Relaxed structures from a DFT study of these cases:
- an N vacancy with added 2 H near the interface of Si3N4 on the polar faces of GaN
- an N vacancy near the interface of Si3N4 on the polar faces of GaN

They can include metastable forms and reference structures, such as a clean host or a free molecule. Learned potentials proposed many of the starting structures, and made any amorphous part.

A periodic cell (Ga75H23N145Si50, charge +2, net moment 1 μB), relaxed in r2SCAN:
293
Lattice="11.4786 0 0 -0.4415 11.4701 0 -0.2932 -0.2245 23.9293" pbc="T T T"
Ga 7.199 8.664 0.147
N 10.196 1.23 0.443
N 0.057 6.642 0.552
N 9.196 4.406 0.703
N 5.343 8.086 0.653
N 1.727 0.438 0.848
N 7.017 1.96 0.816
N 0.791 3.587 0.849
N 6.163 4.978 0.777
N 2.251 8.86 0.849
N 10.61 9.639 0.801
N 7.514 10.479 0.843
N 4.329 11.097 0.788
N 3.858 2.719 0.851
N 3.124 5.801 0.896
N 8.401 7.295 0.852
Ga 8.762 2.498 1.261
Ga 6.558 0.251 1.438
Ga 0.446 1.691 1.356
Ga 5.713 3.168 1.415
Ga 10.969 4.881 1.429
Ga 4.834 6.3 1.394
Ga 1.823 7.038 1.36
Ga 10.193 7.858 1.39
Ga 0.92 10.188 1.407
Ga 9.319 10.977 1.362
Ga 3.407 0.91 1.473
Ga 2.622 4.104 1.47
Ga 7.859 5.557 1.502
Ga 4.034 9.323 1.47
H 7.175 8.659 2.407
N 0.4 1.753 3.336
N 8.827 2.507 3.277
N 10.992 4.84 3.349
N 10.172 7.86 3.326
N 9.295 10.957 3.311
N 6.57 0.197 3.39
N 3.517 0.946 3.423
N 5.679 3.278 3.38
N 2.608 4.017 3.413
N 7.901 5.551 3.409
N 4.874 6.37 3.401
N 1.731 7.095 3.35
N 7.149 8.657 3.42
N 3.996 9.342 3.418
N 0.875 10.128 3.374
Ga 1.718 0.461 4
Ga 10.14 1.264 4.003
Ga 7.038 2.007 3.955
Ga 3.928 2.74 4.037
Ga 0.836 3.52 4
Ga 9.241 4.264 3.998
Ga 6.126 5.042 4.035
Ga 3.062 5.822 3.971
Ga -0.004 6.597 4.028
Ga 8.439 7.317 3.999
Ga 5.378 8.122 4.005
Ga 2.173 8.856 4.014
Ga 10.591 9.656 3.995
Ga 7.53 10.49 3.982
Ga 4.387 11.152 4.057
N 7.008 1.993 5.929
N 9.211 4.279 5.944
N 2.995 5.782 5.94
N 8.383 7.337 5.933
N 10.537 9.654 5.944
N 7.487 10.456 5.928
N 1.7 0.46 5.971
N 10.108 1.238 5.961
N 3.913 2.737 5.987
N 0.806 3.509 5.954
N 6.098 5.075 5.979
N -0.057 6.577 5.968
N 2.104 8.87 5.964
N 4.361 11.111 6.005
H 4.663 7.925 6.362
Ga 7.115 8.666 6.509
Ga 6.569 0.214 6.611
Ga 3.453 0.966 6.638
Ga 0.389 1.737 6.643
Ga 8.767 2.496 6.6
Ga 5.678 3.241 6.61
Ga 2.56 3.996 6.615
Ga 10.98 4.785 6.606
Ga 7.889 5.559 6.578
Ga 1.705 7.077 6.614
Ga 10.137 7.882 6.618
Ga 0.797 10.167 6.64
Ga 9.247 10.936 6.625
Ga 4.695 6.182 6.69
Ga 3.768 9.419 6.7
N 6.961 8.623 8.442
N 8.754 2.499 8.545
N 7.872 5.569 8.504
N 1.71 7.092 8.547
N 6.54 0.199 8.56
N 3.443 0.969 8.584
N 0.384 1.728 8.607
N 5.663 3.24 8.552
N 2.569 4.019 8.567
N 10.988 4.792 8.551
N 4.774 6.276 8.588
N 10.099 7.91 8.555
N 3.873 9.368 8.592
N 0.81 10.151 8.603
N 9.205 10.91 8.573
Ga 9.202 4.303 9.143
Ga 8.32 7.357 9.116
Ga 10.079 1.232 9.213
Ga 6.991 1.983 9.206
Ga 3.891 2.755 9.238
Ga 6.135 5.008 9.189
Ga 2.981 5.794 9.24
Ga -0.068 6.6 9.158
Ga 5.22 8.082 9.153
Ga 7.43 10.399 9.184
Ga 4.316 11.161 9.209
Ga 1.701 0.447 9.306
Ga 0.823 3.513 9.265
Ga 2.105 8.856 9.266
Ga 10.536 9.686 9.305
N 8.324 7.39 11.026
N 10.05 1.248 11.146
N 9.186 4.348 11.06
N 6.131 4.988 11.124
N -0.074 6.641 11.07
N 5.234 8.053 11.077
N 7.413 10.394 11.146
N 4.264 11.1 11.129
N 6.981 1.966 11.165
N 3.884 2.763 11.186
N 2.988 5.806 11.168
N 2.13 8.836 11.204
N 1.705 0.433 11.278
N 0.814 3.532 11.253
N 10.54 9.749 11.325
Ga 6.466 0.161 11.728
Ga 8.763 2.572 11.713
Ga 10.947 4.873 11.674
Ga 7.861 5.633 11.726
Ga 4.784 6.255 11.719
Ga 10.075 7.904 11.742
Ga 6.983 8.594 11.716
Ga 5.656 3.22 11.799
Ga 1.656 7.053 11.845
Ga 3.919 9.288 11.77
Ga 3.474 0.971 11.886
Ga 0.337 1.715 11.872
Ga 2.587 4.053 11.949
Ga 9.11 11.006 11.88
Ga 0.913 10.112 12.034
H 0.193 1.524 13.407
H 3.734 1.125 13.462
N 6.085 -0.001 13.555
N 8.93 2.959 13.561
N 10.776 5.209 13.602
N 8.066 5.786 13.638
N 4.995 6.106 13.61
N 9.978 7.83 13.637
N 6.964 8.289 13.601
N 2.925 4.286 13.818
N 1.381 7.133 13.76
N 4.04 8.687 13.751
N 9.009 -0.003 13.936
N 5.559 3.14 13.879
H -0.034 4.545 14.025
N 1.546 9.823 13.972
H 6.529 3.392 14.106
Si 9.131 4.581 14.093
H 4.248 9.624 14.134
Si 8.383 7.427 14.158
Si 5.476 7.614 14.203
Si -0.24 6.847 14.282
Si 4.533 4.656 14.37
H 0.423 2.669 14.475
Si 2.363 8.344 14.495
H 9.306 10.97 14.487
Si 5.582 1.333 14.585
Si 6.944 11.177 14.624
Si 8.816 1.721 14.722
N 0.526 3.409 15.175
N 7.238 1.375 15.287
Si 2.148 3.917 15.287
Si 0.871 10.606 15.264
N 1.496 0.814 15.518
N 10.646 10.65 15.693
N 9.177 4.337 15.761
N 4.633 0.464 15.909
N 10.071 1.845 15.928
N 3.342 2.749 15.865
N 5.671 7.65 15.913
N 8.448 7.862 15.866
N 6.569 10.176 15.932
N -0.414 6.802 16.035
N 4.686 4.843 16.1
Si 10.586 3.47 16.193
N 2.783 8.05 16.183
Si -0.126 0.813 16.291
Si 2.996 1.185 16.289
H 9.012 5.131 16.364
N 1.923 5.267 16.422
Si 7.015 8.59 16.44
Si 9.779 7.596 16.915
Si 4.354 7.933 16.909
N 1.267 10.037 16.909
Si 5.246 10.868 16.915
Si 4.515 3.351 16.993
H 6.399 2.068 17.069
Si 3.424 5.403 17.213
Si 0.469 5.767 17.176
Si -0.384 10.205 17.311
N 4.232 9.582 17.544
N 11.041 4.227 17.634
Si 2.493 9.179 17.61
N 5.674 2.368 17.729
H 6.779 6.044 17.825
N 2.572 1.359 17.941
N -0.169 0.323 18.018
N 10.279 8.926 17.963
N 9.366 6.465 18.126
N 4.045 6.705 18.114
N 6.832 0.125 18.171
N 3.478 4.014 18.215
N 7.068 8.768 18.155
H 2.023 0.619 18.351
H 8.741 2.147 18.637
N 0.561 6.767 18.621
Si 7.889 5.986 18.787
Si 2.643 2.744 18.942
Si 7.356 10.368 18.865
Si 5.894 1.274 19.146
N 9.619 2.218 19.147
Si 10.037 3.901 19.067
N 8.325 4.429 19.338
N 2.091 8.863 19.349
Si 10.344 0.699 19.427
Si 10.524 6.542 19.417
N 8.951 10.687 19.529
Si 6.463 8.135 19.706
Si 10.081 9.319 19.652
Si 4.25 6.273 19.829
Si 1.584 7.281 19.948
N 4.944 -0.065 19.955
N 1.263 3.041 19.972
N 3.772 2.318 20.145
N 10.886 4.998 20.107
N 5.411 4.901 20.182
N 7.44 6.853 20.247
N 2.539 5.87 20.283
N 4.864 7.933 20.285
N 6.618 9.766 20.3
N 6.373 2.461 20.381
Si 7.095 4.023 20.437
N 9.819 7.817 20.379
N 2.119 0.326 20.521
Si 1.095 4.667 20.616
N -0.057 9.894 20.615
Si 1.686 10.072 20.592
Si 3.75 0.755 20.797
Si 4.873 3.372 20.766
Si 4.714 9.732 20.788
N 10.975 0.941 21.15
Si 1.116 1.612 21.062
H -0.409 10.721 21.118
Si 8.605 7.327 21.472
H 0.137 8.253 21.53
N 0.667 7.381 21.564
N 3.097 9.869 21.698
Si 7.155 10.159 21.883
N 8.341 0.296 22.153
N 7.366 4.277 22.18
N 0.758 4.847 22.332
H 7.535 0.904 22.35
N 4.518 3.638 22.433
N 9.504 6.041 22.395
N 7.925 8.662 22.408
N 5.482 10.155 22.392
N 4.06 0.943 22.477
Si 9.816 1.266 22.512
N 1.672 2.313 22.547
N 10.125 3.037 22.537
H 5.533 6.107 22.569
Si -0.172 6.256 22.66
Si 8.964 4.369 22.852
Si 5.801 4.705 22.953
Si 4.009 10.835 22.962
Si 3.425 2.411 23.057
Si 0.389 3.368 23.057
H 4.641 7.768 23.645
H 10.306 9.424 23.709
H 2 8.648 23.754
H 8.448 6.745 23.864
H 7.32 10.791 23.902

A periodic cell (Ga75H23N145Si50, charge +1), relaxed in r2SCAN:
293
Lattice="11.4786 0 0 -0.4415 11.4701 0 -0.2932 -0.2245 23.9293" pbc="T T T"
N 10.176 1.245 0.439
N 0.052 6.63 0.542
N 9.194 4.405 0.687
N 1.701 0.439 0.849
N 6.995 1.984 0.814
N 3.848 2.717 0.847
N 0.774 3.574 0.837
N 6.14 4.991 0.771
N 2.186 8.86 0.839
N 10.557 9.643 0.772
N 4.314 11.095 0.791
N 3.077 5.782 0.896
N 8.34 7.338 0.891
N 5.283 8.089 0.879
N 7.443 10.461 0.98
Ga 8.748 2.505 1.244
Ga 10.162 7.844 1.327
Ga 9.263 10.994 1.302
Ga 0.416 1.688 1.352
Ga 5.694 3.187 1.413
Ga 10.959 4.878 1.415
Ga 4.774 6.272 1.405
Ga 1.793 7.032 1.364
Ga 7.059 8.649 1.42
Ga 0.856 10.189 1.379
Ga 6.529 0.294 1.454
Ga 3.385 0.906 1.459
Ga 2.591 4.084 1.465
Ga 7.858 5.559 1.456
Ga 3.933 9.345 1.489
N 0.369 1.747 3.333
N 8.8 2.51 3.271
N 10.97 4.834 3.339
N 10.137 7.853 3.291
N 7.099 8.649 3.331
N 9.253 10.956 3.28
N 6.535 0.204 3.409
N 3.488 0.942 3.418
N 5.654 3.28 3.382
N 2.579 4.005 3.411
N 7.876 5.558 3.381
N 4.831 6.354 3.418
N 1.703 7.09 3.355
N 3.94 9.35 3.436
N 0.836 10.125 3.357
Ga 5.353 8.126 3.894
Ga 1.687 0.454 3.985
Ga 10.104 1.252 3.985
Ga 7.015 2.009 3.957
Ga 3.904 2.734 4.032
Ga 0.806 3.513 3.994
Ga 9.213 4.271 3.98
Ga 6.107 5.045 4.029
Ga 3.025 5.809 3.979
Ga -0.044 6.599 4.009
Ga 8.386 7.344 3.967
Ga 2.125 8.855 4.02
Ga 10.546 9.653 3.96
Ga 7.492 10.453 3.958
Ga 4.354 11.153 4.065
H 5.881 8.339 5.501
N 6.985 1.992 5.933
N 9.185 4.279 5.933
N 2.95 5.748 5.944
N 8.379 7.336 5.92
N 10.506 9.651 5.923
N 7.483 10.466 5.922
N 1.68 0.453 5.963
N 10.088 1.24 5.95
N 3.894 2.723 5.986
N 0.778 3.497 5.95
N 6.072 5.086 5.978
N -0.08 6.567 5.957
N 2.049 8.866 5.967
N 4.339 11.086 6.014
H 4.413 7.845 6.501
Ga 7.167 8.685 6.53
Ga 6.552 0.204 6.602
Ga 3.435 0.95 6.634
Ga 0.367 1.729 6.63
Ga 8.748 2.495 6.588
Ga 5.658 3.243 6.604
Ga 2.531 3.974 6.611
Ga 10.956 4.779 6.593
Ga 7.868 5.566 6.567
Ga 1.678 7.063 6.604
Ga 10.124 7.875 6.598
Ga 0.76 10.163 6.628
Ga 9.23 10.942 6.607
Ga 4.647 6.171 6.697
Ga 3.719 9.396 6.71
N 6.951 8.615 8.446
N 8.742 2.492 8.538
N 5.651 3.231 8.549
N 10.976 4.783 8.542
N 7.86 5.561 8.498
N 1.699 7.081 8.542
N 10.088 7.902 8.544
N 6.528 0.189 8.557
N 3.43 0.959 8.582
N 0.371 1.718 8.6
N 2.554 4.004 8.566
N 4.761 6.253 8.601
N 3.854 9.366 8.605
N 0.793 10.143 8.596
N 9.193 10.902 8.564
Ga 9.19 4.295 9.133
Ga -0.079 6.592 9.147
Ga 8.312 7.346 9.113
Ga 5.202 8.069 9.142
Ga 10.067 1.222 9.204
Ga 6.981 1.973 9.196
Ga 3.88 2.743 9.233
Ga 6.125 4.996 9.188
Ga 2.968 5.78 9.239
Ga 7.42 10.394 9.182
Ga 4.304 11.152 9.209
Ga 1.688 0.436 9.298
Ga 0.81 3.501 9.257
Ga 2.088 8.848 9.262
Ga 10.522 9.677 9.296
N 8.324 7.376 11.022
N 10.046 1.236 11.138
N 9.183 4.337 11.053
N 6.131 4.974 11.126
N -0.076 6.629 11.061
N 5.233 8.041 11.07
N 7.411 10.384 11.144
N 4.263 11.091 11.131
N 6.98 1.954 11.158
N 3.882 2.748 11.181
N 0.812 3.518 11.248
N 2.985 5.793 11.167
N 2.126 8.824 11.2
N 1.7 0.419 11.27
N 10.536 9.737 11.319
Ga 6.464 0.151 11.727
Ga 8.76 2.561 11.705
Ga 10.945 4.861 11.664
Ga 7.86 5.62 11.726
Ga 4.783 6.244 11.716
Ga 10.075 7.892 11.735
Ga 6.982 8.581 11.71
Ga 5.654 3.204 11.793
Ga 1.656 7.042 11.837
Ga 3.918 9.276 11.763
Ga 3.468 0.957 11.886
Ga 0.333 1.701 11.864
Ga 2.589 4.039 11.944
Ga 9.109 10.994 11.877
Ga 0.911 10.099 12.031
H 0.193 1.504 13.399
H 3.71 1.103 13.457
N 6.101 -0.006 13.557
N 8.939 2.946 13.553
N 10.786 5.194 13.59
N 8.076 5.772 13.635
N 5.007 6.096 13.606
N 9.99 7.814 13.629
N 6.977 8.276 13.593
N 4.054 8.674 13.745
N 2.95 4.266 13.808
N 1.395 7.117 13.751
N 9.025 -0.019 13.929
N 5.577 3.122 13.874
H -0.021 4.529 14.011
N 1.56 9.806 13.963
H 6.55 3.374 14.089
Si 9.143 4.567 14.089
H 4.258 9.61 14.13
Si 8.396 7.415 14.155
Si 5.491 7.603 14.202
Si -0.226 6.83 14.272
Si 4.555 4.641 14.366
H 0.447 2.653 14.459
Si 2.378 8.327 14.491
H 9.326 10.955 14.479
Si 5.612 1.323 14.598
Si 6.962 11.161 14.624
Si 8.839 1.706 14.714
N 0.549 3.396 15.155
N 7.265 1.361 15.289
Si 2.174 3.896 15.278
Si 0.894 10.593 15.258
N 1.522 0.8 15.509
N 10.669 10.639 15.68
N 9.2 4.321 15.755
N 4.661 0.451 15.911
N 10.099 1.829 15.91
N 3.37 2.73 15.856
N 5.693 7.64 15.91
N 8.468 7.85 15.859
N 6.591 10.162 15.931
N -0.389 6.781 16.018
N 4.713 4.824 16.093
Si 10.612 3.453 16.179
N 2.804 8.035 16.175
Si -0.101 0.798 16.285
Si 3.022 1.168 16.286
H 9.039 5.109 16.369
N 1.956 5.246 16.403
Si 7.038 8.577 16.448
Si 9.805 7.577 16.902
Si 4.375 7.919 16.907
N 1.289 10.021 16.898
Si 5.274 10.854 16.926
Si 4.543 3.332 16.989
H 6.433 2.056 17.076
Si 3.451 5.384 17.209
Si 0.503 5.745 17.156
Si -0.364 10.19 17.301
N 4.25 9.569 17.535
N 11.076 4.201 17.618
Si 2.512 9.162 17.608
N 5.702 2.354 17.728
H 6.813 6.033 17.844
N 2.599 1.339 17.935
N 10.304 8.907 17.943
N -0.142 0.309 18.007
N 9.4 6.425 18.091
N 4.068 6.689 18.107
N 6.859 0.11 18.178
N 3.501 3.993 18.206
N 7.089 8.756 18.159
H 2.053 0.599 18.348
N 0.611 6.741 18.59
H 8.747 2.13 18.659
Si 7.931 5.98 18.799
Si 2.677 2.72 18.942
Si 7.379 10.35 18.884
N 9.647 2.196 19.128
Si 10.068 3.876 19.058
Si 5.922 1.264 19.158
N 8.361 4.416 19.343
N 2.114 8.844 19.342
Si 10.367 0.676 19.422
Si 10.573 6.502 19.373
N 8.985 10.662 19.508
Si 10.118 9.288 19.647
Si 6.507 8.114 19.724
Si 4.282 6.268 19.83
Si 1.612 7.261 19.943
N 4.985 -0.074 19.961
N 1.302 3.018 19.969
N 3.815 2.294 20.133
N 10.936 4.969 20.081
N 5.435 4.894 20.178
N 2.571 5.852 20.276
N 7.506 6.852 20.253
N 9.911 7.761 20.32
N 4.9 7.914 20.28
N 6.645 9.744 20.322
N 6.406 2.464 20.379
Si 7.121 4.029 20.442
N 2.15 0.31 20.518
Si 1.134 4.646 20.612
N -0.022 9.881 20.604
Si 1.723 10.056 20.591
Si 3.783 0.733 20.804
Si 4.902 3.36 20.762
Si 4.788 9.727 20.809
N 10.996 0.931 21.139
Si 1.138 1.591 21.058
H -0.383 10.694 21.12
Si 8.705 7.367 21.468
H 0.173 8.23 21.524
N 0.716 7.366 21.567
N 3.145 9.867 21.688
Si 7.272 10.082 21.915
N 8.372 0.281 22.142
N 7.372 4.298 22.182
N 0.789 4.827 22.325
N 8.221 8.741 22.324
H 7.56 0.836 22.438
N 4.525 3.633 22.424
N 9.559 6.023 22.367
N 5.54 10.139 22.413
N 4.086 0.933 22.483
Si 9.812 1.26 22.491
N 1.683 2.295 22.544
N 10.13 3.035 22.52
H 5.502 6.122 22.571
Si -0.149 6.235 22.643
Si 8.98 4.394 22.835
Si 5.795 4.723 22.942
Si 3.436 2.401 23.05
Si 0.391 3.351 23.041
Si 4.061 10.821 22.962
H 1.955 8.634 23.746
H 10.194 9.405 23.679
H 8.028 7.205 23.803
H 4.977 7.906 23.786
H 6.979 10.265 23.917

A periodic cell (Ga75H23N145Si50, net moment 1 μB), relaxed in r2SCAN:
293
Lattice="11.4786 0 0 -0.4415 11.4701 0 -0.2932 -0.2245 23.9293" pbc="T T T"
H 7.253 10.225 0.042
N 10.151 1.219 0.448
N 0.02 6.624 0.548
N 9.178 4.397 0.683
N 6.136 4.959 0.741
N 1.675 0.425 0.832
N 6.996 1.946 0.787
N 3.834 2.71 0.828
N 0.752 3.556 0.835
N 3.026 5.763 0.813
N 2.145 8.849 0.81
N 10.526 9.628 0.788
N 4.297 11.095 0.768
N 8.286 7.358 0.944
N 5.251 8.068 0.883
N 7.407 10.372 1.029
Ga 8.735 2.49 1.251
Ga 4.732 6.226 1.341
Ga 9.22 10.96 1.328
Ga 6.529 0.257 1.442
Ga 3.361 0.901 1.443
Ga 0.393 1.671 1.359
Ga 5.691 3.152 1.393
Ga 10.944 4.868 1.419
Ga 1.776 7.022 1.359
Ga 10.123 7.834 1.356
Ga 3.894 9.341 1.448
Ga 0.829 10.178 1.384
Ga 2.573 4.08 1.453
Ga 7.841 5.553 1.452
Ga 6.97 8.594 1.603
N 0.347 1.734 3.335
N 8.796 2.499 3.268
N 10.967 4.831 3.339
N 4.801 6.24 3.287
N 1.698 7.087 3.349
N 10.093 7.843 3.319
N 9.203 10.922 3.308
N 6.535 0.182 3.398
N 3.462 0.951 3.39
N 5.655 3.232 3.351
N 2.56 3.993 3.394
N 7.877 5.541 3.372
N 3.883 9.385 3.367
N 0.805 10.121 3.361
N 6.938 8.579 3.527
Ga 5.124 8.018 3.943
Ga 1.677 0.45 3.987
Ga 10.085 1.227 3.995
Ga 7.016 1.982 3.958
Ga 3.897 2.733 4.017
Ga 0.798 3.502 3.996
Ga 9.213 4.262 3.984
Ga 6.105 5.002 3.986
Ga 3.024 5.787 3.98
Ga -0.05 6.601 4.018
Ga 8.34 7.321 4.035
Ga 2.118 8.865 4.016
Ga 10.525 9.643 3.983
Ga 7.44 10.409 4.039
Ga 4.338 11.172 4.04
H 4.709 7.58 5.461
N 7.03 1.975 5.928
N 9.233 4.28 5.935
N 6.158 4.97 5.925
N 3.042 5.79 5.948
N 10.548 9.652 5.943
N 1.688 0.468 5.961
N 10.104 1.23 5.958
N 3.902 2.775 5.968
N 0.814 3.513 5.952
N -0.03 6.591 5.965
N 8.378 7.342 5.968
N 2.165 8.896 5.97
N 7.492 10.416 5.982
N 4.332 11.28 5.979
H 5.423 8.98 6.381
Ga 6.58 0.204 6.601
Ga 3.429 1.024 6.625
Ga 0.382 1.742 6.627
Ga 8.776 2.499 6.587
Ga 5.686 3.215 6.585
Ga 2.577 4.034 6.604
Ga 10.995 4.798 6.591
Ga 7.895 5.555 6.564
Ga 4.862 6.244 6.574
Ga 1.758 7.092 6.593
Ga 10.136 7.88 6.61
Ga 3.875 9.53 6.625
Ga 0.818 10.164 6.628
Ga 9.239 10.922 6.621
Ga 7.049 8.614 6.665
N 8.771 2.502 8.541
N 5.678 3.243 8.54
N 11.006 4.798 8.545
N 7.895 5.57 8.503
N 4.8 6.298 8.533
N 1.735 7.098 8.535
N 6.561 0.199 8.566
N 3.453 0.982 8.581
N 0.401 1.737 8.601
N 2.586 4.027 8.562
N 10.131 7.91 8.56
N 7.046 8.643 8.598
N 3.895 9.375 8.556
N 0.83 10.158 8.598
N 9.236 10.921 8.582
Ga 9.219 4.305 9.131
Ga -0.034 6.606 9.142
Ga 8.366 7.349 9.147
Ga 5.256 8.096 9.128
Ga 10.101 1.238 9.204
Ga 7.005 1.986 9.191
Ga 3.909 2.764 9.223
Ga 0.845 3.522 9.247
Ga 6.145 5.024 9.156
Ga 3.026 5.809 9.196
Ga 2.143 8.866 9.23
Ga 7.468 10.421 9.216
Ga 4.331 11.161 9.187
Ga 1.718 0.453 9.291
Ga 10.56 9.687 9.295
N 10.076 1.249 11.144
N 9.21 4.344 11.056
N 6.153 4.991 11.107
N 3.017 5.808 11.144
N -0.045 6.639 11.062
N 8.365 7.375 11.057
N 5.255 8.053 11.071
N 4.288 11.102 11.119
N 7.004 1.967 11.159
N 3.908 2.765 11.177
N 0.839 3.533 11.244
N 2.156 8.838 11.185
N 7.445 10.406 11.179
N 1.73 0.435 11.273
N 10.568 9.748 11.328
Ga 6.488 0.164 11.725
Ga 8.785 2.569 11.703
Ga 10.971 4.873 11.658
Ga 7.883 5.623 11.725
Ga 4.808 6.258 11.703
Ga 10.109 7.902 11.744
Ga 7.011 8.591 11.702
Ga 5.679 3.225 11.779
Ga 1.688 7.054 11.821
Ga 3.944 9.287 11.752
Ga 3.501 0.973 11.87
Ga 0.363 1.718 11.86
Ga 2.614 4.06 11.926
Ga 9.142 11.007 11.885
Ga 0.941 10.11 12.017
H 0.22 1.522 13.397
H 3.779 1.128 13.452
N 6.107 -0.008 13.553
N 8.953 2.95 13.556
N 10.801 5.2 13.591
N 8.088 5.774 13.641
N 5.02 6.101 13.6
N 10.007 7.82 13.639
N 6.991 8.28 13.594
N 1.41 7.124 13.743
N 4.067 8.68 13.745
N 2.957 4.275 13.8
N 9.033 -0.008 13.943
N 5.586 3.134 13.867
H -0.007 4.534 14.007
N 1.575 9.812 13.963
H 6.558 3.383 14.093
Si 9.157 4.571 14.088
H 4.272 9.617 14.127
Si 8.408 7.419 14.152
Si 5.503 7.608 14.195
Si -0.209 6.835 14.271
Si 4.563 4.648 14.356
H 0.452 2.653 14.453
Si 2.392 8.333 14.483
H 9.329 10.964 14.495
Si 5.599 1.324 14.577
Si 6.964 11.17 14.623
Si 8.839 1.712 14.716
N 0.556 3.393 15.153
N 7.258 1.369 15.283
Si 2.179 3.9 15.266
Si 0.897 10.59 15.256
N 1.521 0.797 15.506
N 10.672 10.634 15.682
N 3.371 2.729 15.845
N 9.21 4.322 15.754
N 4.657 0.448 15.905
N 10.101 1.83 15.914
N 5.698 7.641 15.907
N 8.474 7.855 15.859
N 6.592 10.165 15.928
N -0.382 6.783 16.02
N 4.713 4.825 16.087
Si 10.62 3.452 16.176
N 2.809 8.034 16.171
Si -0.101 0.795 16.285
Si 3.021 1.168 16.278
H 9.052 5.112 16.367
N 1.956 5.249 16.397
Si 7.042 8.58 16.444
Si 9.809 7.578 16.902
Si 4.38 7.918 16.902
N 1.292 10.019 16.899
Si 5.273 10.854 16.919
Si 4.54 3.332 16.979
H 6.425 2.052 17.061
Si 3.451 5.386 17.201
Si 0.504 5.744 17.157
Si -0.36 10.188 17.303
N 4.252 9.567 17.533
N 11.08 4.2 17.616
Si 2.514 9.157 17.605
N 5.697 2.35 17.716
H 6.812 6.038 17.835
N 2.589 1.344 17.924
N 10.307 8.906 17.946
N -0.143 0.306 18.008
N 9.399 6.427 18.091
N 4.067 6.688 18.102
N 6.858 0.109 18.173
N 3.497 3.993 18.196
N 7.089 8.757 18.156
H 2.043 0.603 18.337
H 8.749 2.126 18.643
N 0.606 6.736 18.595
Si 7.927 5.98 18.793
Si 2.668 2.723 18.932
Si 7.374 10.349 18.884
Si 5.915 1.262 19.147
N 9.644 2.194 19.121
Si 10.063 3.875 19.051
N 8.355 4.412 19.327
N 2.109 8.839 19.339
Si 10.363 0.673 19.422
Si 10.566 6.502 19.377
N 8.98 10.661 19.508
Si 10.111 9.285 19.649
Si 6.504 8.114 19.721
Si 4.279 6.265 19.825
N 4.976 -0.078 19.947
Si 1.607 7.257 19.947
N 1.295 3.018 19.963
N 3.811 2.29 20.113
N 10.925 4.966 20.079
N 5.431 4.889 20.162
N 7.498 6.847 20.248
N 2.567 5.849 20.276
N 9.897 7.76 20.324
N 4.896 7.912 20.275
N 6.641 9.743 20.32
N 6.4 2.459 20.363
Si 7.118 4.02 20.428
N 2.14 0.31 20.504
Si 1.121 4.642 20.615
N -0.027 9.877 20.604
Si 1.717 10.054 20.584
Si 4.896 3.356 20.746
Si 3.774 0.731 20.788
Si 4.78 9.725 20.803
N 10.987 0.924 21.137
Si 1.128 1.588 21.052
H -0.387 10.691 21.119
Si 8.69 7.359 21.476
H 0.164 8.222 21.527
N 0.703 7.357 21.568
N 3.137 9.868 21.676
Si 7.256 10.084 21.922
N 8.361 0.272 22.153
N 7.369 4.284 22.163
N 0.766 4.818 22.323
N 8.196 8.731 22.329
N 4.516 3.628 22.403
N 9.542 6.015 22.366
N 5.527 10.137 22.405
H 7.565 0.807 22.523
N 4.077 0.935 22.463
Si 9.8 1.245 22.503
N 1.673 2.293 22.534
N 10.118 3.019 22.521
H 5.505 6.108 22.555
Si -0.167 6.228 22.654
Si 8.969 4.383 22.835
Si 5.795 4.706 22.925
Si 3.426 2.401 23.037
Si 0.376 3.34 23.042
Si 4.05 10.826 22.951
H 1.892 8.617 23.717
H 10.158 9.388 23.696
H 5.034 7.926 23.795
H 7.93 7.316 23.866
